First-principles data

| crystal | symmetry | functional | remark | formation enthalpy [eV/atom] |
|---|---|---|---|---|
| CdZn4S2Te3 | Cm | DFT-PBEsol | - | -0.51 |
| SrNi2Sb2 | I4/mmm | DFT (LDA) | - | -0.58 |
| Ta4Co | Ibam | MACE-MPA-0 (machine-learned potential) | - | 0.03 |
| Mg5Ni6Al | Immm | r2SCAN+rVV10 | - | -0.17 |
| Cu2In2SnSb | R3m | TM | - | 0.00 |
| TaZrW2C3 | R3m | DFT-r2SCAN | - | -0.28 |
| RbSnTe2 | I4/mcm | optB86b-vdW | doubtful: it includes the strain energy of another functional's geometry | -0.60 |
| C13H10P4O5 | C2 | rVV10 | - | -0.34 |
| Mg4S2SeTe | P3m1 | DFT-PBEsol | - | -1.18 |
| Ta8W | I4/mmm | SevenNet-l3i5 (machine-learned potential) | - | -0.02 |
| Mg8SnSi3O16 | Pm | SevenNet-l3i5 (machine-learned potential) | - | -2.62 |
| Ti3Sn2S3Se7 | P3m1 | DFT (LDA) | doubtful: it includes the strain energy of another functional's geometry | -0.90 |